Within PBEsol, quaternary Heusler VFeCoAl (F-43m) is found to have a calculated energy gap of 0.0 eV.
Within r2SCAN, ZrTiSi₄ (P2/c) is found to have a cell volume per atom of 15 Å³ per atom.
Within SCAN, the Zn_Sn defect in AgCuSn (I4/mmm) (25% Zn doping) is found to have a D(E) averaged from about 0.4 eV below to about 0.4 eV above EF of 0.333 states/eV per atom.
Within rVV10, the (100) surface of In₂S₂Se (C2) (9.9 Å thick) (remark: doubtful: it includes the strain energy of another functional's geometry) is found to have a surface formation energy of 0.5 J/m^2.
Within AM05, Na₄Mg₄Sb₃P (Cm) is found to have a harmonic mean of the directional hole effective masses of 0.260 m_0.
Within PBE, the (110) surface of vacancy-ordered double perovskite Cs₂PbCl₆ (3.8 Å thick) is found to have a surface formation energy of 0.1 J/m^2.
Within PBE, the (11-20) surface of Nb₄C₃ (R3m) (6.2 Å thick) (remark: doubtful: it includes the strain energy of another functional's geometry) is found to have a surface formation energy of 3.1 J/m^2.
Within PBEsol, RhTaO₄ (I4₁md) is found to have a ΔHf of -2.0 eV/atom.